First-principles data

compound; symmetry; system; theory; remark; result
RuTi; Pm-3m; N trapped at a vacancy of Ti, N next to 1 Ru and 4 Ti, one Ru atom moved from its own site to a site of Ti; RPBE on rescaled r2SCAN geometries; not checked against measurements; "binding energy of interstitial N to the vacancy (positive if they attract, without zero-point energy) 0.35 eV; binding energy of interstitial N to the vacancy (positive if they attract, with zero-point energy from r2SCAN) 0.35 eV"
monolayer of MoS2, then modified (S replaced by F: 1.4 per nm²); -; recoil ejection of Mo from the surface, kick along the outward normal to the Mo atom, which has 5 Mo-S and 1 Mo-F bonds to the surface and lies 1.58 Å below the highest atom, 1.40 nm² cell at 0 K, one trajectory after a recoil of 17.59 eV; r2SCAN molecular dynamics; -; "rise of the Mo (at 95.71 fs) 3.55 Å; rise of the Mo (at 115.32 fs) 4.01 Å; rise of the Mo (at 144.74 fs) 4.55 Å; rise of the Mo (at 180.7 fs) 5.03 Å; rise of the Mo (at 226.47 fs) 5.52 Å"
a-InGaZnO4 (6.9 OH/nm²); -; "band of the bend of OH bonded to Ga and In (the highest in wavenumber of 3 such; one mode per cell) at the reacting site before the step O-H* + O-SiH2(NEt2)* → (O)2SiH2* + HNEt2 (earlier: SiH2(NEt2)2 binds at O-H and loses NEt2 as HNEt2), 1.2 nm² cell"; r2SCAN+rVV10; "not checked against measurements; one small patch, and a learned potential made the glass"; infrared intensity (per cell, field normal to the surface) 5.3 km/mol
clean Al0.25Ga0.75N(0001) with N adatoms; -; reaction 2 N (adatoms) → N2(g) (desorption of a group V dimer) at two adatoms in neighbouring hollows (bare N and bare N), not counting the cost of moving one adatom there from the 2×2 pattern, 1.04 nm² cell; r2SCAN+rVV10; one random arrangement of the alloy; zero-point correction to the reaction energy (to the separated products) -0.09 eV